Calculated properties

With VASP (PBE), we obtain for a 0.5 µm Al₂GaInP₄ region doped to a level of 3 × 10¹⁶ per cm³ (remark: an upper limit) a log10 of the tunnelling current at breakdown of -20 A/cm².

Calculations on an Al₃InP₄ region 1.25 µm thick with a doping level of 1 × 10¹⁵ cm⁻³ with band-to-band tunnelling in the simulated diode, from HSE06-matched PBE bands (remark: an upper limit) yield a log10 of the tunnelling current at breakdown of -20 A/cm².

Calculations on 20 µm of 4H-B4AsP3, doped to 7e15 cm⁻³ with VASP (PBE) (remark: an upper limit) yield a log10 of the tunnelling current at breakdown of -20 A/cm².

Calculations on a 20 µm wurtzite AlGaN₂ layer with a doping concentration of 2.8×10¹⁶ cm⁻³ with Band-to-band tunnelling model with HSE06 gap and PBE momentum matrix elements yield a log10 of the tunnelling current at breakdown of -13 A/cm².